{"compound": "low-density amorphous structure of InGaZnO₄ at 5.24 grams per cubic centimetre", "system": "O atom (neighbours Ga at 1.85 Å (which has 4 O), Zn at 1.87 Å (3 O), Zn at 1.99 Å (4 O)), defect-free, quenched sample 3, 1 eV broadening, energy scale calibrated to ZnO's measured peak", "method": "LAK with a full core hole on r²SCAN geometries", "remark": "not checked against measurements; a learned potential made the glass", "peak cross-section of the O K-edge absorption (1st of 3 peaks) [Mb]": 1.27, "peak cross-section of the O K-edge absorption (2nd of 3 peaks) [Mb]": 0.58, "peak cross-section of the O K-edge absorption (3rd of 3 peaks) [Mb]": 0.43}